First-principles data

At the GGA-PBEsol level, a single Mo adatom on Cu(100) with Si in a quarter of its top layer (remark: the same calculation in r2SCAN+rVV10 missed its lab check on metal adatoms; the adatom is metastable, as it's lower once it enters or rearranges the surface; functionals disagree on its spin; the added element's arrangement is assumed) shows an E$_b$ of the adatom relative to the free atom (negative = bound) of -3.426 eV.
At the GGA-PBEsol level, a single Ru adatom on Ru(0001) with 25% of the surface-layer atoms replaced by Bi (remark: the same calculation in r2SCAN+rVV10 missed its lab check on metal adatoms; the clean slab's structure differs between functionals; the added element's arrangement is assumed) shows an E$_b$ of the adatom relative to the free atom (negative = bound) of -5.855 eV.